{"compound": "IrRh3", "space_group": "Pmmm, orthorhombic", "system": "Rh_Ir (q = 0) defect, iridium-rich, 32 atoms/cell", "method": "PET-MAD-S 1.6 (machine-learned potential)", "E_form [eV]": 0.05}
{"compound": "Cd4Se3Te", "space_group": "R3m", "system": "Br substituting for Se (site 3 of 3), 1 in 12", "method": "r²SCAN+D3(BJ)", "ΔE_sub [eV]": 0.63}
{"compound": "WMo4S4Se6", "system": "Br_Se defect (site 1 of 6) in a sheet, 1 of 12 replaced", "method": "MS1", "remark": "doubtful", "WF [eV]": 4.19}
{"compound": "MoZnInF6", "space_group": "P312, trigonal", "method": "r²SCAN+rVV10", "electron effective mass m* [m0]": 0.91}
{"compound": "tialite (aluminum titanate)", "system": "Fe_Al defect, 1 of 12 replaced", "method": "DFT (r2SCAN)", "unit-cell edge length a [Å]": 3.603, "unit-cell parameter b [Å]": 9.391, "c lattice constant [Å]": 9.698, "average distance from the dopant site to its 6 nearest neighbors [Å]": 2.008, "per-atom volume change ΔV/V0 [%]": 1.064}
{"compound": "RbCrSe2", "space_group": "R-3m, rhombohedral", "system": "Li_i (q = 0) defect, 28-site supercell", "method": "DD-PBE0", "calculated widest DOS gap near the Fermi level EF [eV]": 1.106, "total spin moment per cell [μ_B]": 22, "maximum atom-resolved spin moment [μ_B]": 3.311}
{"compound": "CuGa5Te8", "space_group": "C2, monoclinic", "system": "Sb_Te defect (site 1 of 4), 1 of 24 replaced", "method": "hybrid DFT (HSE06)", "remark": "doubtful: the k-mesh, or the interpolation on it, may be too coarse", "calculated widest DOS gap near the Fermi level EF [eV]": 0.814}
{"compound": "α-rhombohedral boron", "system": "Cr_B defect (7-fold site), 1 of 48 replaced", "method": "PBEsol+SOC", "total spin moment per cell [μ_B]": 3, "maximum atom-resolved spin moment [μ_B]": 2.412, "magnitude of the largest atomic orbital magnetic moment [μ_B]": 0.020}
{"compound": "Ca6Zn5Ga(010) surface", "space_group": "Cmmm, orthorhombic", "system": "7.6 Å thick film", "method": "SG4", "remark": "doubtful: it includes the strain energy of another functional's geometry", "surface formation energy [J m⁻²]": 0.80}
{"compound": "MgTi4Rh5(110) surface", "space_group": "P4/mmm, tetragonal", "system": "8.8 Å thick film", "method": "DFT (r2SCAN)", "mean nearest-neighbor separation [Å]": 2.544, "film thickness t from the outermost nuclear positions [Å]": 7.066, "shortest interatomic distance d_min [Å]": 2.396}
{"compound": "Fe5Pd", "space_group": "P2/m", "method": "DFT (PBEsol)", "DOS near EF (about ±0.4 eV) [states/eV per atom]": 0.911, "degree of spin polarisation around EF [%]": -33.35, "VRH shear modulus G [GPa]": 77.12, "polycrystalline Young's modulus (Hill) [GPa]": 205.0, "maximum atom-resolved spin moment [μ_B]": 2.854, "Poisson's ratio (Voigt–Reuss–Hill average)": 0.329}
{"compound": "MgLaRh4", "space_group": "F-43m", "system": "neutral Rh vacancy, 24-atom cell", "method": "SCAN+rVV10", "DOS near EF (about ±0.4 eV) [states/eV per atom]": 0.847}